Crystal & Theory & Remark & Unrelaxed work of separation [J/m²] & Spacing [Å] & Work function of the contact [eV] & Change of vacuum level on adding the sheet [eV] \\
\hline
Sc (0001)–monolayer GaTe interface & r²SCAN+rVV10 & the sheet didn't stay whole & 2.86 & 2.32 & 3.52 & 0.911 \\